At the the study of doping limits (r²SCAN, against HSE06's band edges) level, Sr5Si2N6 in C2/c, monoclinic shows an n-type pinning energy below the CBM of -0.50 eV and a p-type doping limit above the VBM of 0.30 eV.
At the the study of doping limits (r²SCAN+rVV10, against HSE06's band edges) level, Ag2ZnSiS4 in Pc shows an n-type pinning energy below the CBM of 1.24 eV, a p-type doping limit above the VBM of 0.33 eV and a higher of the two doping limits, each measured into the gap from its band edge of 1.24 eV.
At the the study of doping limits (r²SCAN+rVV10, against HSE06's band edges) level, Ag2ZnGeTe4 in I-4, tetragonal shows an n-type pinning energy below the CBM of 0.44 eV, a p-type doping limit above the VBM of -0.07 eV and a lower of the n-type and p-type doping limits of -0.07 eV.
According to the study of doping limits (r²SCAN+rVV10, against HSE06's band edges), ZrGeTe4 in Cmc2_1, orthorhombic has an n-type pinning energy below the CBM of -0.31 eV and a p-type doping limit above the VBM of -0.62 eV.